First-principles data

Formula & Symmetry & Case & Functional & Remark & Result \\
\hline
In$_{3}$As$_{2}$Sb & #71 & under biaxial strain of +2% in the (001) plane & PET-OMAD-S (machine-learned potential) & - & energy difference ΔE with respect to the unstrained lattice 4.511 meV atom⁻¹; ⟨σ$_{∥}$⟩ (tension positive) 1.472 GPa \\
ZrMo$_{3}$S$_{8}$ & #44 & under biaxial strain of -2% in the (010) plane & rev-vdW-DF2 & - & energy difference ΔE with respect to the unstrained lattice 11.78 meV atom⁻¹; ⟨σ$_{∥}$⟩ (tension positive) -5.053 GPa \\
Mg2ZrTiO6 & R3 & -1.2% biaxial strain in the (11-20) plane & rigid-ion Morse (force field) & - & energy difference ΔE with respect to the unstrained lattice 3.508 meV atom⁻¹; ⟨σ$_{∥}$⟩ (tension positive) -4.312 GPa \\
Mg$_{3}$Y$_{3}$Hg$_{3}$TlIn$_{2}$ & #44 & under +0.75% shear between [010] and [001] & MACE-MPA-0 (machine-learned potential) & - & energy difference ΔE with respect to the unstrained lattice 0.089 meV atom⁻¹; σ$_{shear}$ 0.159 GPa \\
MoSi2-type Cr$_{2}$Al & - & uniaxially strained by -2% along [100] & PET-MAD-S 1.6 (machine-learned potential) & - & energy difference ΔE with respect to the unstrained lattice 3.712 meV atom⁻¹; uniaxial normal stress (compression negative) -4.763 GPa \\
Fe$_{4}$Pd$_{3}$Ni & #139 & under biaxial strain of +0.8% in the (001) plane & SevenNet-l3i5 (machine-learned potential) & - & energy difference ΔE with respect to the unstrained lattice 0.997 meV atom⁻¹; ⟨σ$_{∥}$⟩ (tension positive) 1.417 GPa \\
SnSb$_{3}$ & #166 & uniaxially strained by +2% along [11$\bar{2}$0] & SevenNet-l3i5 (machine-learned potential) & - & energy difference ΔE with respect to the unstrained lattice 1.425 meV atom⁻¹; uniaxial normal stress (compression negative) 0.719 GPa \\
KTlAu$_{2}$I$_{4}$ & #23 & under biaxial strain of -3.6% in the (010) plane & DFT-PBEsol & - & energy difference ΔE with respect to the unstrained lattice 6.213 meV atom⁻¹; ⟨σ$_{∥}$⟩ (tension positive) -0.757 GPa \\
Ti$_{3}$VO$_{8}$ & #71 & under biaxial strain of -0.75% in the (100) plane & SevenNet-0 (machine-learned potential) & - & energy difference ΔE with respect to the unstrained lattice 0.926 meV atom⁻¹; ⟨σ$_{∥}$⟩ (tension positive) -1.964 GPa \\
Y$_{2}$NiAl$_{4}$Ge$_{2}$ & #139 & under biaxial strain of -1.2% in the (110) plane & DFT-PBEsol & - & energy difference ΔE with respect to the unstrained lattice 3.886 meV atom⁻¹; ⟨σ$_{∥}$⟩ (tension positive) -2.922 GPa \\
TaNO & C2/m & +1.6% biaxial strain in the (100) plane, other dimensions held & DFT-PBEsol & - & energy difference ΔE with respect to the unstrained lattice 10.96 meV atom⁻¹; ⟨σ$_{∥}$⟩ (tension positive) 8.223 GPa \\
HfNiGa & P-62m & +2% uniaxial strain along [0001] & DFT-r2SCAN & doubtful: the k-mesh, or the interpolation on it, may be too coarse & energy difference ΔE with respect to the unstrained lattice 2.649 meV atom⁻¹; uniaxial normal stress (compression negative) 2.127 GPa \\